With PBEsol, we obtain for a Ba dopant on a K site in KBi2NbO6 in C2/c (sublattice concentration 1/4) a lattice constant a of 10.63 Å, a lattice constant b of 10.02 Å, a lattice constant c of 6.326 Å, a mean distance from the doped site to its 6 nearest neighbours of 2.685 Å and a change in volume per atom of -0.120 %.
With PBEsol, we obtain for TaNbMo2Co10Al2 in Imm2 a density of states within about 0.4 eV of the Fermi level of 0.861 states/eV per atom and an energy of mixing from TaMoCo5Al and NbMoCo5Al in the Amm2 structure of 0.087 meV/atom.
With HSE06, we obtain for Ti5AlSn2(100) in I4/mcm (t_film = 10.5 Å) a calculated band gap of 0.00 eV.
With PBEsol, we obtain for F substituting for O in FrYO2 in P63/mmc (1 in 16) (remark: doubtful: the cell isn't fully relaxed) a substitution energy of 0.16 eV.
With LDA, we obtain for Bi substituting for Si in epsilon-FeSi in P213 (1 in 16) a largest spin moment on one atom of 0.196 μB.
With r2SCAN+rVV10, we obtain for Cu3NiO4 in Fmmm a density of states within about 0.4 eV of the Fermi level of 0.225 states/eV per atom, a spin polarisation near the Fermi level of 0.13 %, a largest spin moment on one atom of 0.643 μB and an energy of mixing from CuO and NiO in the P42/mmc structure of -35.34 meV/atom.
With LDA, we obtain for MgVN2 in R-3m (remark: doubtful: it includes the strain energy of another functional's geometry) an energy of formation of -1.54 eV/atom.
Calculations on a neutral Cd vacancy in CsLaCdTe3 in Cmcm (36-atom cell, from the pure elements) with AM05 (remark: doubtful: it includes the strain energy of another functional's geometry) yield a defect formation energy of 2.08 eV.
Calculations on Ca2Pt2Ge(100) in Fdd2 (t_film = 7.3 Å) with r2SCAN+SOC yield a density of states within about 0.2 eV of the Fermi level of 0.550 states/eV per atom.
With GAM, we obtain for KLiO(110) in Cmce (t_film = 12.8 Å) an ionization energy of 2.68 eV.
Calculations on the (10-11) surface of Fe3GaAl in R-3m (8.3 Å film) with PBEsol yield a density of states within about 0.2 eV of the Fermi level of 0.843 states/eV per atom, a spin polarisation near the Fermi level of -30.58 % and a largest spin moment on one atom of 2.143 μB.
With mBEEF, we obtain for CdSiSbAs in I212121 an energy of formation of -0.06 eV/atom.